Computed values

forsterite (Mg2SiO4) (Pnma)
functional: r2SCANh
E_f: -3.10 eV atom⁻¹
observed: formation enthalpy = -512.9 kcal/mol (forsterite, 298 K)

SnGaY2 (P21/m)
functional: r2SCAN+rVV10
E_f: -0.85 eV atom⁻¹

Fe2GeO4 (Fd-3m)
functional: a search for hops corrected in HSE06 (with a learned potential, which alone relaxed some or all structures)
HSE06-calculated migration energy E_m of H_i along the easiest route: 0.159 eV

Nb2SrBa3O9 (P63/mmc)
functional: r2SCAN
electron polaron level depth (E_CBM − ε_pol): 1.95 eV
electron self-trapping energy: 0.79 eV
Nb-centered electron polaron level depth: 1.95 eV

Ca2RuO4 (dicalcium ruthenate) (Pbca)
functional: r2SCAN
bulk elastic modulus: 138 GPa

Zr3PtC (Cmcm), (011) surface
functional: the study of adsorption in HSE06+D4 (starting from r2SCAN's structures)
energy of adsorption of CO from the D4-corrected HSE06 hybrid functional: -3.12 eV

Ti4HfTe10 (C2/m)
functional: r2SCAN+rVV10
V/N: 28.0 A^3/atom

Sc4BSe3 (R-3m)
functional: r2SCAN
bulk elastic modulus: 81 GPa

Ge4Te3S (P2/c), (111) slab
functional: r2SCAN+rVV10
surface energy per unit area: 0.38 J/m^2

AlMg2Tm3 (P4/mmm), (103) slab
functional: r2SCAN
E_vac − E_F: 3.73 eV

SrGa4O7 (C2/c)
functional: r2SCAN
E_f: -2.30 eV atom⁻¹

chalcopyrite cadmium silicon arsenide
functional: HSE06 with spin-orbit coupling where it matters, averaged at 300 K, over all directions
⟨m_h*⟩ (HSE06): 0.29 m_e